Computed values

| crystal | symmetry | case | functional | remark | result |
|---|---|---|---|---|---|
| clean monoclinic HfO2(-111) | - | ordered monolayer of the phosphonic acid C2H7O3P (R-PO(OH)2 → RPO3H* + H*, R = ethyl, H* on a surface anion), packing density 4.58 molecules/nm², 2 per supercell | r2SCAN+rVV10 on rev-vdW-DF2 geometries | not checked against measurements; a proton has passed between the heads, so the equation gives their average form | reaction energy per molecule relative to the uncoated surface and gas-phase molecules (negative = favorable) -3.17 eV |
| single gallium atom substituted into the palladium lattice 3.9 Å beneath the (100) face | - | - | r2SCAN+rVV10 on rescaled rev-vdW-DF2 geometries | the same calculation in rev-vdW-DF2 missed its lab check on pure metals | formation energy of substitutional Ga at the Pd site relative to GaH3(g) − 3/2 H2(g) and Pd(s) -3.77 eV |
| rutile TiO2 supercell (8 formula units) containing 1 oxygen vacancy and 1 Mg substituting for Ti | - | lowest-energy arrangement considered, (110) film with in-plane lattice parameters fixed to those of MoO2, SG P1 | LDA | not checked against measurements; for one orientation of the dopants | calculated bandgap energy 2.39 eV |
| 1L-MoS2 after S → F exchange of 5.7 S per nm² | - | reaction S(surface) + HF(g) + 1/2 H2(g) → F(surface) + H2S(g), 1.40 nm² supercell | HSE06//r2SCAN+rVV10 | not checked against measurements; a rebuilt layer, which a real surface needn't reach | mean ΔE_rxn from zero up to this coverage 1.67 eV; avg. reaction energy, initial coverage 2.9 nm⁻², final coverage as stated 1.21 eV |
| SiO2/relaxed Si0.25Ge0.75(001) | - | O atom (bonded to 2 Si at 1.62 Å with an angle of 158°; 5.4 Å into the amorphous SiO2 from the interface) in a stack | HSE | one small model of the interface; the alloy is an ordered stand-in | ground-state IAO charge of O -0.92 e |
| Ir | Fm-3m | under a constant hydrostatic tension of 2 GPa, in shear on (111) along [11-2], other stresses relaxed, stress and strain counted from the hydrostatic state | r²SCAN | past the first instability in r2SCAN | shear component of the Cauchy stress at an imposed shear strain of 12.2% 19.0 GPa; shear component of the Cauchy stress at an imposed shear strain of 14% 19.6 GPa; shear component of the Cauchy stress at an imposed shear strain of 15% 19.7 GPa; shear component of the Cauchy stress at an imposed shear strain of 17.5% 19.1 GPa |
| reaction [MoO4]²⁻ + C3H4O4 ⇌ [MoO3(C3H2O4)(H2O)]²⁻ in aqueous solution | - | ligand, in any protonation state: malonate | DLPNO-CCSD(T)/CBS//B3LYP-D4 plus ωB97M-V/SMD solvation with no outer waters | not checked against measurements, and ωB97M-V/SMD's mean absolute error on binding constants is 8.1 log units | log Keq at 25 °C 6.3 |
| first transition state in the aqueous oxidation of the Si-Si bond of SiH2(OH)-Si(GeH3)3 (a cluster model of SiGe) by HO2⁻ | - | 3 further explicit waters, etchant at 1 mol/L, multistep oxidation; at this point: Si-O forms | B3LYP-D4/C-PCM | - | Si-Si bond distance (bond to the leaving group) 2.350 Å; magnitude of the imaginary wavenumber 66 cm^-1; Si···O distance for the bond being formed 2.249 Å; angle of the bond being formed to the leaving-group bond 84 ° |
| 4H-SiC | P63mc | B on C's site next to O on C's site, 4H polytype, charge +1, on the C site with 4 Si at 1.89 Å and the C site with 4 Si at 1.88 to 1.90 Å | r²SCAN | such values missed their lab check; the frozen core may make Si's shifts 10 to 20% too large | ΔEB(Si 2p) w.r.t. perfect bulk (initial-state approx., 1 atom, 1.3 Å from defect center) 0.50 eV; ΔEB(Si 2p) w.r.t. perfect bulk (initial-state approx., 1 atom, 2.1 Å from defect center) 1.45 eV; Si 2p core-electron binding energy shift ΔCEBE referenced to defect-free bulk (initial-state model, mean of 2 atoms at a distance of 2.5 Å from the defect centre) -0.30 eV; Si 2p core-electron binding energy shift ΔCEBE referenced to defect-free bulk (initial-state model, mean of 2 atoms at a distance of 3.0 Å from the defect centre) 1.41 eV; ΔEB(Si 2p) w.r.t. perfect bulk (initial-state approx., 1 atom, 3.4 Å from defect center) -0.15 eV |
| gaseous Ir(CNMe) | - | name: (methyl isocyanide)iridium | binary-encounter-Bethe (BEB) theory on Hartree-Fock orbitals with an ωB97M-V threshold | not checked against measurements; Hartree-Fock's electronic state may differ from DFT's | peak electron-impact TICS 13.1 Å²; electron energy at the peak of the ionisation cross section 71 eV |
| wurtzite AlN | P63mc | interstitial C, charge +3, spin 1/2, about C3v symmetry, nucleus: Al with 4 N at 1.87 to 1.92 Å, 3.94 Å from the atom with the most spin, mean of 3 alike | PBEsol on HSE06 geometries | this charge is never the stable one; a lower, rearranged state exists; the isotropic part lacks core polarization | a_iso(²⁷Al) 4.78 MHz; ²⁷Al anisotropic hyperfine constant b (A∥ = a + 2b) 0.28 MHz |
| the coincidence interface of Mo(110) with N-terminated wurtzite AlN(000-1) | - | matched at 6:5 surface cells, rotated by 19.5°, AlN strained by 1.4% and -0.6% | r²SCAN | this method missed its lab check; an idealized interface | adhesion work 4.03 J/m2 |
| single Cl-for-O substitution in an amorphous oxide with cation composition In:Ga:Zn = 1:3:6 | - | O site with d(O–Ga) = 1.82 Å and d(O–Zn) = 1.87, 1.94 Å in the defect-free cell, εF at CBM, μ = ½E(Cl2) and ½E(O2) | HSE06 (relaxed in HSE06) | a learned potential made the glass; not checked against measurements; one site in one model | formation energy at charge +1 2.33 eV |
| the aqueous oxidation of the In-As bond of InCl2(H2O)-AsH2 (a cluster model of InAs) by H2O2 | - | 3 further explicit waters, etchant at 1 mol/L, multistep oxidation | r2SCAN-D4/SMD//B3LYP-D4 | this method missed its lab check; B3LYP-D4 and ωB97M-V disagree, so the saddle may be misplaced; the metal has fewer neighbors than in many solids, so may react far more easily than its film; the metal may hold too few waters; ωB97M-V's barriers on metals are below measured ones | activation free energy at 25 °C (largest rise from the reactants or any earlier minimum) 55.2 kJ mol⁻¹; log₁₀(k_TST/s⁻¹) per bond (25 °C, [etchant] = 1 M) 3.1 |
| polar orthorhombic (Pca21) HfO2 with Ce on 6.25% of the cation sites | - | (111) film at -2% biaxial strain, one quasi-random Hf30Ce2O64 cell, single domain, axis 1 the long one and 3 along the polarization as counted from fluorite | r2SCAN+rVV10 | not checked against measurements | C44 98 GPa; C55 102 GPa; C66 142 GPa |
| Ti2N (dititanium nitride) | No. 136 | C_i defect, competing low-energy geometry, C_N plus the kicked-out N in an off-lattice position, C coordination: 6 Ti + 1 N, d(C–nearest ideal N site) = 0.13 Å | r²SCAN | - | lowest of the three local vibrational mode energies of C (host atoms fixed) 69 meV; C vibrational energy ħω (middle of three modes, frozen host lattice) 80 meV; ħω_max of the three C modes (fixed host) 82 meV |
| TiN (titanium nitride) | No. 225 | - | PBEsol on rescaled r2SCAN geometries | not checked against measurements | bulk ballistic conductance per unit area along [001] at room temperature 1.13 ×10¹⁵ S/m² |
| SiMe2Cl2 adsorbed on Si(100)-(2×1), with one H on each dimer atom | - | non-dissociative adsorption, θ = 0.85 nm⁻² | r2SCAN+rVV10 | not checked against measurements | adsorption energy (negative if bound) -0.31 eV |
| a single S adatom on Mo(110) | - | - | RPBE | the same calculation in r2SCAN+rVV10 missed its lab check on barriers | Ed (hopping, easiest direction) 0.596 eV |
| NbSi2 (niobium disilicide) | No. 180 | C_Si defect | PBEsol + defect scattering theory | not checked against measurements | average residual resistivity per at.% over crystal directions, dilute limit 14.5 μΩ cm per at.% |
| amorphous Ga2O3 | - | hydroxyl's O at interstitial H (charge -1; with two electrons trapped on metals) | HSE06 ΔSCF on r2SCAN geometries | a learned potential made the glass; without the cell's charged background, about 0.2 eV higher per unit of positive charge; most sites include a lasting rearrangement of the glass; most sites are probably less stable than at charge +1 | average O 1s binding energy shift of 16 sites with respect to the O average in the defect-free film 0.63 eV; lowest O 1s core-level shift among 16 sites, relative to the mean O 1s binding energy of the defect-free film -0.19 eV; shift in O 1s core-electron binding energy (ΔCEBE) from the O average of the film without defects, maximum of 16 sites 1.95 eV |
| Pca2₁ HfO2 with 3.12% C on the cation sites | - | fully relaxed, single Hf31CO64 SQS | r2SCAN+rVV10 | - | CN_eff(C) 3.0; mean C bond length 1.289 Å; CN_eff(Hf) 6.7; mean Hf bond length 2.129 Å; CN_eff(O) 3.3; mean O bond length 2.086 Å |
| gas-phase dissociative electron attachment e⁻ + Ru(EtCp)2 → Ru(EtCp)⁻ + EtCp | - | - | ωB97M-V//ωB97X-D3(BJ) | not checked against measurements; a ground state's spin is unsure | 0 K thermochemical threshold energy 5.53 eV |
| Pca2₁ HfO2 with 6.25% Si on the cation sites | - | (111) growth plane, -2% biaxial strain, disorder represented by a single quasi-random Hf30Si2O64 supercell | r2SCAN+rVV10 | not checked against measurements | direction-averaged clamped-strain static permittivity 22.8; κ along the surface normal of the film (static, fixed strain) 24.6; average high-frequency dielectric constant ε∞ 4.65; low-frequency dielectric constant along [100], the long axis, at constant strain 17.9; static relative permittivity εr along the b axis at constant strain 23.7; static relative permittivity εr along the polar c-axis at constant strain 27.0 |